Simulation summary

Compound & Space group & Case & Functional & Remark & Configurational energy (I212121 ordering taken as zero) [meV/atom] \\
\hline
SnCdAsP & P1, triclinic & - & PBEsol & - & 2.719 \\
AgInTeSe & Cc & P1 order with 67% unlike pairs & optPBE-vdW & doubtful: it includes the strain energy of another functional's geometry & -4.309 \\
AlCuSTe & P1, triclinic & - & PBEsol & doubtful: it relaxed to a cell whose proportions differ from the given one's by over 8% & 38.37 \\
TiSSe & Cc & - & HSE06 & doubtful: it includes the strain energy of another functional's geometry & -0.006 \\